Simulation summary

According to optB88-vdW, a sheet of SnSe2 (+6% biaxial strain in its plane) has an ionization potential (IP) of 6.6 eV.
According to DFT-PBE, a two-dimensional crystal of Hf3 S4 Se2 has an ionization potential (IP) of 5.9 eV.
At the DFT-PBE level, a two-dimensional crystal of Bi1 Ge1 Sb1 Te4 (uniaxial Δa/a_0 = +3%, with a the shortest lattice vector) shows an ionization potential (IP) of 5.1 eV.
At the DFT-PBE level, a two-dimensional crystal of Bi1 I3 shows an ionization potential (IP) of 6.6 eV.
At the DFT-PBE level, a two-dimensional crystal of As1 Sb1 Se1 Te2 (with the lattice vectors of ScSbSeTe₂) (remark: doubtful) shows an ionization potential (IP) of 5.6 eV.
At the DFT (LDA) level, a two-dimensional crystal of Se1 Te1 W1 (uniaxial Δa/a_0 = +1.5%, with a the shortest lattice vector) (remark: doubtful) shows an ionization potential (IP) of 5.6 eV.
According to rVV10, a two-dimensional crystal of Ge1 Sb2 Se2 Te2 (remark: doubtful) has an ionization potential (IP) of 6.0 eV.
According to DFT (r2SCAN), a two-dimensional crystal of Pt1 S4 Sn1 has an ionization potential (IP) of 6.4 eV.
At the DFT-PBE level, a two-dimensional crystal of Hf1 S4 Zr1 (with the lattice vectors of HfTiS₄) shows an ionization potential (IP) of 6.2 eV.
According to optB88-vdW, a two-dimensional crystal of S4 Sn1 Ti1 has an ionization potential (IP) of 6.5 eV.
According to WC, a two-dimensional crystal of Pt1 S2 has an ionization potential (IP) of 6.5 eV.
At the DFT (r2SCAN) level, a two-dimensional crystal of Bi1 Sb1 Se1 Te2 shows an ionization potential (IP) of 5.3 eV.
According to DFT (r2SCAN), a two-dimensional crystal of Ga1 Se1 (biaxially strained in plane by -1.2%) has an ionization potential (IP) of 6.1 eV.
According to PBE0@PBE, a sheet of PbSnO2 has an ionization potential (IP) of 5.7 eV.
According to HSE06@PBE, a two-dimensional crystal of Ga1 In2 S1 Se2 (uniaxial Δa/a_0 = -1.5%, with a the shortest lattice vector) has an ionization potential (IP) of 6.4 eV.
According to DFT-PBEsol, a two-dimensional crystal of Hf2 S8 Sn1 Ti1 (biaxially strained in plane by +3.2%) has an ionization potential (IP) of 6.5 eV.